DFT results

| Crystal | Symmetry | System | Method | Remark | Result |
|---|---|---|---|---|---|
| Ir2Fe | C2/c | neutral point defect V_Ir (next to 4 Fe and 8 Ir), iron-rich, 48 atoms/cell | r2SCAN+rVV10 | doubtful: it includes the strain energy of another functional's geometry | formation enthalpy 1.9 eV |
| Sn2GeSi | I-42d | - | HSE06 hybrid DFT | - | theoretical minimum direct energy gap 0.605 eV |
| WMoS2Te2 | R3m | Bi substituting for S (next to 3 Mo), 1 in 8 | HSE06 hybrid DFT | doubtful: it includes the strain energy of another functional's geometry | substitution energy E_sub 2.1 eV |
| Co2TiSc | Fm-3m | - | DFT (PBEsol) | - | incompressibility 149 GPa |
| B2 CoSi | - | point defect W_Co, with 6.25% tungsten | r2SCAN meta-GGA | - | mean density of states in a window of roughly ±0.4 eV centred on EF 0.290 states/eV per atom; spin polarization around the Fermi energy -16.80 %; total spin magnetic moment of the cell 12.66 μ_B; largest atomic spin magnetic moment 0.994 μ_B |
| Pd2B | Pnnm | (010) surface, thickness t = 7.6 Å | SG4 | doubtful | mean density of states in a window of roughly ±0.2 eV centred on EF 0.323 states/eV per atom |
| K2Mg2AsBi | P4mm | point defect Cu_Mg, on 1 of 8 sublattice sites | DFT (PBEsol) | doubtful | total spin magnetic moment of the cell 0.160 μ_B; largest atomic spin magnetic moment 0.016 μ_B |
| Ru8Mn4Sb3As | Pm-3m | - | DFT (PBEsol) | - | volumetric mass density 10.69 g/cm³; mean NN distance 2.609 Å; length of lattice vector a 6.111 Å; avg. distance from Sb to its 8 NNs 2.672 Å; avg. distance from As to its 8 NNs 2.572 Å |
| Pb2K2AsSb | P3m1 | point defect Bi_Sb, on 1 of 4 sublattice sites | HSE06 hybrid DFT | doubtful: it includes the strain energy of another functional's geometry | substitution energy E_sub 0.2 eV |
| EuNiSi2 | Cmcm | (001) surface, 6.0 Å film | HSE06 hybrid DFT | not the ground state | theoretical band-gap energy 0.0 eV |
| Zn2Ti3N | P4132 | neutral point defect H_i, 24 atoms per supercell, pure elements as reference | rev-vdW-DF2 | doubtful: it includes the strain energy of another functional's geometry | formation enthalpy -0.3 eV |
| AlNb4B | P4/mcc | neutral point defect B_Al, 24 atoms per supercell, pure elements as reference | OFR2 | doubtful: it includes the strain energy of another functional's geometry | formation enthalpy 0.5 eV |
| VMg2I6 | C2/m | - | r2SCAN+D3(BJ) | - | average layer-to-layer distance 6.871 Å |
| NiPd4Co3 | P-6m2 | point defect Ag_Pd (site 2 of 2), with 25% silver | HSE06 hybrid DFT | - | mean density of states in a window of roughly ±0.4 eV centred on EF 0.384 states/eV per atom; spin polarization around the Fermi energy -35.57 %; total spin magnetic moment of the cell 7.95 μ_B; largest atomic spin magnetic moment 2.307 μ_B |
| Ag3Cu | - | (0001) film, about 9 Å thick | DFT (PBEsol) | - | length of lattice vector a 5.590 Å; mean NN distance 2.731 Å; thickness between the outermost atoms 6.849 Å |
| Sn3GeSi2 | I-4m2 | - | HSE06 hybrid DFT | - | theoretical largest spacing between adjacent energy levels near the Fermi level 0.853 eV; theoretical E_LUMO − E_HOMO 0.853 eV |